First-principles data

Ta at the Ti position (14-fold site) in tetragonal TiW (space group I4/mmm) (sublattice concentration 1/16) was studied in WC (remark: doubtful: it includes the strain energy of another functional's geometry), where its ΔE_sub equals -0.01 eV.
A neutral Mg vacancy (next to 8 Mg and 4 Sc) in tetragonal Mg5Sc4 (space group I4/mmm) (Sc-rich case, periodic cell with 27 atoms) was studied in DFT (PBEsol), where its E_form equals 0.98 eV.
orthorhombic AgAuCu4I4Br4 (space group Imm2) was studied in GFN1-xTB (tight binding), where its incompressibility equals 23 GPa.
a rhombohedral MgCd2Zn2Se5(11-20) slab (space group R3m) (6.2 Å thick layer) was studied in HSE03, where its theoretical energy gap equals 2.52 eV.
Within r2SCAN meta-GGA, As at the O position (next to 2 Ge and 1 Si) in orthorhombic GeSiO4 (space group Cmmm) (sublattice concentration 1/32) is found to have a total spin moment per cell of 1 μB and a maximum site-projected spin moment of 0.383 μB.
Within r2SCAN meta-GGA, tetragonal MoPt2Cu (space group P4/mmm) is found to have an enthalpy of formation of -0.30 eV per atom.
a trigonal Ti6N2O(10-10) slab (space group P-31m) (13.4 Å thick layer) was studied in HISS (remark: doubtful: it includes the strain energy of another functional's geometry), where its γ_surf equals 2.96 J/m^2.
A neutral As-on-Se antisite in Y8As4PSe3 (space group R-3m) (32-atom cell) was studied in DFT-LDA, where its average DOS within approximately ±0.4 eV of the Fermi level equals 0.263 states/eV per atom.
Bi substituting for Ge in Sc4Rh7Ge6 (space group Im-3m) (16.7% Bi) was studied in r2SCAN meta-GGA, where its average DOS within approximately ±0.4 eV of the Fermi level equals 0.378 states/eV per atom.
Within r²SCAN+rVV10, cubic NiSeS (space group P213) (remark: doubtful: it includes the strain energy of another functional's geometry) is found to have an enthalpy of formation of -0.34 eV per atom.
Within HSE06 hybrid DFT, a trigonal Sc3Sb2S(10-10) slab (space group P-3m1) (13.6 Å thick layer) is found to have a theoretical energy gap of 0.00 eV.
Within DFT (PBEsol), the (11-20) surface of Pd2NiAu (space group R-3m) (9.6 Å film) is found to have a work function φ of 4.90 eV.
A neutral Si vacancy (next to 3 Ge and 1 Si) in tetragonal Ge3Si5 (space group I-42m) (Ge-rich case, periodic cell with 64 atoms) was studied in r2SCAN meta-GGA (remark: doubtful), where its E_form equals 3.42 eV.
Within DFT (PBEsol), tetragonal Zr4CuP (space group P4/mcc) is found to have an average DOS within approximately ±0.4 eV of the Fermi level of 0.903 states/eV per atom.
Neutral antisite As on the Cu sublattice in tetragonal CaCuAs (space group I41md) (30-atom supercell) was studied in DFT (PBEsol), where its average DOS within approximately ±0.4 eV of the Fermi level equals 0.270 states/eV per atom.
Ga substituting for B in a sheet of BSe (1 in 32) was studied in HISS, where its conduction band minimum below the vacuum level equals 2.38 eV.
A neutral W vacancy (next to 4 Mo and 4 W) in W3Mo4 (space group I4/mmm) (35-atom cell, W-rich) was studied in DFT (PBEsol), where its E_form equals 3.29 eV.
A (0001) slab of Ag3Ga2 (around 11 angstroms thick, outermost gallium swapped out for aluminum) was studied in r2SCAN meta-GGA (remark: doubtful: the cells may differ in a second way, such as a distortion that only some of them made, so their differences needn't come from the stated change), where its average DOS within approximately ±0.2 eV of the Fermi level equals 0.303 states/eV per atom.
rhombohedral Ti3Mo2 (space group R-3m) was studied in DFT (PBEsol), where its enthalpy of formation equals -0.12 eV per atom.
Ni at the Ga position in Heusler Co2MnGa (space group Fm-3m) (12.5% Ni-doped) was studied in r2SCAN meta-GGA, where its average DOS within approximately ±0.4 eV of the Fermi level equals 0.797 states/eV per atom, its spin polarization ratio near the Fermi energy equals -13.73 %, its total spin moment per cell equals 41.01 μB and its maximum site-projected spin moment equals 3.111 μB.
trigonal Y3GeTe2 (space group P-3m1) was studied in HSE06 hybrid DFT, where its average DOS within approximately ±0.2 eV of the Fermi level equals 0.285 states/eV per atom.
Ir at the In position in cubic Nb3In (space group Pm-3n) (sublattice concentration 1/8) was studied in PET-OMAD-S (machine-learned potential), where its ΔE_sub equals -1.50 eV.
a tetragonal Rb2PdH4(100) slab (space group I4/mmm) (9.0 Å thick layer) was studied in GW (G0W0 from r²SCAN), where its theoretical minimum direct energy gap equals 5.178 eV.
Cd at the Au position in rhombohedral K3Au3As2 (space group R-3m) (sublattice concentration 1/12) was studied in r2SCAN meta-GGA, where its ΔE_sub equals 0.87 eV.